* Mg2SiO4 (P-3m1): PBEsol+D3(BJ) calculated energy gap 4.82 eV [experiment: Mg2SiO4 (forsterite, Pnma): band gap = 7.8 eV]
* YAu3B2 (P6/mmm), on the lattice of YIr3B2: PBEsol product of resistivity and electron mean free path along the c direction 7.246 10⁻¹⁶ Ω m²
* Rb2NbO3F (I4mm): RPA@r2SCAN formation energy -2.73 eV per atom
* ScZrP2 (I41/amd): PET-OMAD-S (machine-learned potential) frequency of the lowest Γ-point optical mode (negative values denote imaginary frequencies) 119.7 cm⁻¹